Computed values

transition-state theory on r²SCAN+rVV10 gives the reaction HfCl4 → HfCl3* + Cl* at a full inhibitor layer of 2,2,6,6-tetramethyl-3,5-heptanedione (enol) (bound by Hthd → C11H19O2* + ½ H2; 1.3 per nm²) on pristine W(110) (1.48 nm² supercell, gas pressure 10 Pa) (remark: not checked against measurements; from a constrained structure, not a true saddle; the top may be a constrained point on the way into the layer; with estimated vibrations) a log10 of the prefactor of the reaction from the adsorbed state in s⁻¹ (250 °C) of 11.6.
transition-state theory on r²SCAN+rVV10 gives bis(ethylcyclopentadienyl)ruthenium adsorbed on a full inhibitor layer of butyltrihydroxysilane (bound by Si(nBu)(OH)3 → SiC4H11O3* + ½ H2; 5.1 per nm²) on bare Ru(0001) (1.57 nm² cell) (remark: not checked against measurements; with estimated vibrations) a Arrhenius activation energy of molecular desorption (250 °C) of 0.58 eV, a log10 of the prefactor of molecular desorption in s⁻¹ (250 °C) of 18.2, a log10 of the rate constant of molecular desorption in s⁻¹ (150 °C) of 11.3 and a log10 of the rate constant of molecular desorption in s⁻¹ (250 °C) of 12.6.